We ran r2SCAN on Pb4S2SeTe in I-42m, tetragonal (at the lattice parameters of Hg4S2SeTe) and found that its density of states within about 0.2 eV of the Fermi level is 0.221 states/eV per atom.
We ran r2SCAN on Hf2Ga3 in P-1, triclinic and found that its density of states within about 0.2 eV of the Fermi level is 0.519 states/eV per atom.
We ran LDA on Zr6CAs in R-3 and found that its density of states within about 0.2 eV of the Fermi level is 0.813 states/eV per atom.
When Mo5Ru3Ni2 in Cm (at 10 GPa) is calculated with BLYP, the density of states within about 0.2 eV of the Fermi level is 0.919 states/eV per atom.
When B2 PdCu in Pm-3m is calculated with r2SCAN, the density of states within about 0.2 eV of the Fermi level is 0.817 states/eV per atom and the mean Fermi velocity is 3.398 10⁵ m/s.
When ReIr3 in P63/mmc, hexagonal is calculated with LDA (VWN) (remark: doubtful), the density of states within about 0.2 eV of the Fermi level is 0.782 states/eV per atom.
We ran r2SCAN on CaTl2Bi2 in P63/mmc, hexagonal and found that its density of states within about 0.2 eV of the Fermi level is 0.235 states/eV per atom.
When Y2CoPdC in P4/mmm, tetragonal is calculated with HSE12s, the density of states within about 0.2 eV of the Fermi level is 0.359 states/eV per atom.
We ran MS-PBEl on Hf2SnO in Fdd2 (at 8 GPa) and found that its density of states within about 0.2 eV of the Fermi level is 0.264 states/eV per atom.
We ran r2SCAN on Ni3AuSn2Sb in Cm, monoclinic (biaxially strained by +3% in the (001) plane) and found that its density of states within about 0.2 eV of the Fermi level is 0.460 states/eV per atom, its energy relative to the unstrained cell is 15.52 meV/atom and its mean in-plane stress, positive in tension is 4.608 GPa.
We ran HSE06 on NiO2F in C2221 and found that its density of states within about 0.2 eV of the Fermi level is 0.363 states/eV per atom.
We ran r2SCAN on Mn4Pd3Ni in I4/mmm and found that its density of states within about 0.2 eV of the Fermi level is 0.317 states/eV per atom, its spin polarisation near the Fermi level is -7.74 %, its largest spin moment on one atom is 4.139 μB and its orbital moment of the most magnetic element is 0.011 μB.